First-principles data

Li-Pd-Bi compound LiPd2Bi2 in Immm | DFT-r2SCAN | E_form: -0.35 eV per atom
CrB (chromium boride) in Cmcm, (111) surface plane, nonmagnetic calculation | DFT-r2SCAN | surface energy γ: 2.90 J/m2
D019 Fe3Ge in P63/mmc | DFT-r2SCAN | ⟨γ⟩_Wulff: 1.62 J/m2 | area fraction of the dominant facet family in the Wulff shape: 46 % | flatness of the Wulff polyhedron: 1 | degree of elongation of the equilibrium particle shape: 1.166 | Wadell sphericity of the Wulff polyhedron: 0.93 | E_f of a 5 nm nanoparticle: 0.120 eV per atom
LiZnPS4 in I-4, element: S | r2SCAN, initial state alone | average S 2p3/2 binding energy in the initial-state approximation: 160.13 eV | span of 2p3/2 core-level energies over all sulfur sites without final-state effects: 0.00 eV
Zr8Ge7OsO32 in C2 | PBE0 (remark: the magnetic order is undecided) | magnetization M: 0.04 μB per atom
Ag2ZnSiO4 in Pc | r2SCANh | magnetization M: 0.00 μB per atom
La4Mg7Ge6 (lanthanum magnesium germanide) in C2/m | DFT-r2SCAN (remark: the magnetic order is undecided) | magnetization M: 0.06 μB per atom
ordered CdGe0.875Si0.125P2 in I-4, nonmagnetic calculation | r2SCANh | theoretical bandgap energy: 1.92 eV
Mn-Sn compound Mn5Sn7 in I4mm, (312) surface plane | DFT-r2SCAN | surface energy γ: 0.76 J/m2
Ti3CSe in Cmcm | DFT-r2SCAN | E_form: -1.02 eV per atom
La2NiTiO6 in P21/c, (010) surface | r2SCAN+U | anion-site hydrogen adsorption energy ΔE_ads: -0.15 eV
TbScS3 (terbium scandium sulfide) in Pnma, (101) surface plane | DFT-r2SCAN | surface energy γ: 0.78 J/m2
Ti-Tc-Os compound Ti2TcOs in Fm-3m, (331) surface plane | r2SCAN+rVV10 | surface energy γ: 3.44 J/m2
Bi2Si2O7(010) slab in C2/m | G0W0 from r2SCAN, with the vacuum from r2SCAN | G₀W₀ ionisation potential (IP): 6.71 eV | G0W0 electron affinity: 2.50 eV
LuScSi (lutetium scandium silicide) in I4/mmm | DFT-r2SCAN | theoretical bandgap energy: 0.00 eV
Y2OBr2 in C2/m | r2SCAN+rVV10 | ρ: 4.62 g/cm^3 | ΔE vs. competing phases: 36 meV/atom | cohesive energy (E_coh): 5.40 eV per atom | density of states at the Fermi energy: 0.16 per eV per atom